Calculated properties

[r2SCAN] rhombohedral Na3Li3HgCl8 (sodium lithium mercury chloride) (R-3m, No. 166): electron density-of-states effective mass = 0.58 mₑ, CB effective density of states at 300 K = 1.1e+19 cm^-3, spacing of the two lowest CBs = 3.09 eV, effective mass (holes) = 2.5 mₑ, hole density-of-states effective mass = 10 mₑ, effective density of states for holes at T = 300 K = 8e+20 cm^-3
[r²SCAN+rVV10] C11H19NO4 (P1): electron density-of-states effective mass = 5.7 mₑ, CB effective density of states at 300 K = 3.4e+20 cm^-3, spacing of the two lowest CBs = 0.74 eV, effective mass (holes) = 15 mₑ, hole density-of-states effective mass = 14 mₑ, effective density of states for holes at T = 300 K = 1.3e+21 cm^-3
[r2SCAN] Np(PO4)Cl (C2/m): electron density-of-states effective mass = 14 mₑ, CB effective density of states at 300 K = 1.3e+21 cm^-3, CB1–CB2 separation within the CBM spin channel = 0.00 eV, effective mass (holes) = 9.0 mₑ, hole density-of-states effective mass = 12 mₑ, effective density of states for holes at T = 300 K = 9.9e+20 cm^-3
[r2SCAN] Ca2ScAlS5 (Cmc21): electron density-of-states effective mass = 0.79 mₑ, CB effective density of states at 300 K = 1.8e+19 cm^-3, spacing of the two lowest CBs = 0.38 eV, effective mass (holes) = 1.7 mₑ, hole density-of-states effective mass = 2.0 mₑ, effective density of states for holes at T = 300 K = 7.2e+19 cm^-3